First-principles data

Crystal; System; Method; Remark; Quadrupole coupling C_Q of ¹⁷O [MHz]
amorphous InGaZnO4; "O atom (bonded to 3 In and 1 Zn; 3.95 Å from the defect) at interstitial H (charge -1; as a hydroxyl; nearest metals Ga at 2.5 Å, In at 2.7 Å, In at 2.9 Å, In at 2.9 Å and Zn at 3.0 Å)"; HSE06 on r2SCAN geometries; "such values missed their lab check; a learned potential made the glass; it may ionize in a larger cell; metals trap two of the electrons, and in HSE06 such forms are almost never as stable as charge +1; includes a lasting rearrangement of the glass"; 2.61